We ran PBEsol+SOC on NpOSe (space group P4/nmm) (uniaxial strain ∥ [100]: +2.4%, transverse dimensions constant) and found that its net moment is 0.89 μB per atom. We ran r2SCAN on MgGe2 (space group I4/mmm) and found that its density of states within about 0.2 eV of the Fermi level is 0.404 states/eV per atom, its mean Fermi velocity is 11.70 10⁵ m/s, its shear modulus (Hill average) is 11.36 GPa, its Young's modulus (Hill average) is 31.95 GPa, its energy relative to the R-3m structure is 210.5 meV/atom and its Poisson's ratio (Hill average) is 0.406. When TlMgSbBr6 (space group P-31m) is calculated with HSE06, the energy of formation is -1.06 eV per atom. When HfTi2Ta2N5 (space group R-3m) is calculated with BEEF-vdW (remark: doubtful), the density of states within about 0.2 eV of the Fermi level is 0.391 states/eV per atom. We ran r2SCAN on V2Ni5Pd5 (space group Pmmm) and found that its energy of formation is -0.12 eV per atom. When C20H8F2Mn2O8S2 (space group P-1) is calculated with LDA (remark: doubtful), the mean electron mass is 5.51 electron masses. When Sc9Al3SO2 (space group P-3m1) is calculated with PBEsol, the elastic constant C33 is 170.2 GPa, the elastic constant C44 is 70.16 GPa, the Poisson's ratio (Hill average) is 0.243, the longitudinal speed of sound in a polycrystal is 7.311 km/s, the transverse speed of sound in a polycrystal is 4.258 km/s and the elastic Debye temperature is 538.9 K. When TaNb3P4 (space group P21/m) (at 3 GPa) is calculated with PBEsol, the volume is 15.7 Å³ per atom. When ordered K0.5Rb2.5CuBr2 (space group C2/m) is calculated with PET-MAD-S 1.6 (machine-learned potential) (remark: without LO-TO splitting), the top optical phonon is 107 cm⁻¹. When TiMnAg6 (space group P4/mmm) (on the lattice of TiMnPd6) is calculated with r2SCAN, the calculated band gap is 0.00 eV. We ran r2SCAN on ζ-FeZn13 ((001) in-plane biaxial strain of +2.4%) (remark: doubtful) and found that its energy relative to the unstrained cell is 8.717 meV/atom. We ran r2SCAN on TaPt2Pd (space group Pmmn) and found that its calculated band gap is 0.00 eV. When NaLi2AcP2 (space group P-3m1) (+1.6% axial strain in the [0001] direction) is calculated with HSE06, the mean transverse strain is -0.265 %. When ordered MgSn0.5Si0.5N2 (space group I-42m) (pressurized to 3 GPa) is calculated with PBEsol+D3, the hole mass (harmonic mean over directions) is 1.334 m_e. We ran GAM on ordered In0.125Sc0.875N (space group R-3m) and found that its calculated smallest direct gap is 1.069 eV. We ran r2SCAN on Ti3Co3NiPtAl2 (space group Cm) (-1.2% axial strain in the [010] direction) and found that its volume is 13.3 Å³ per atom.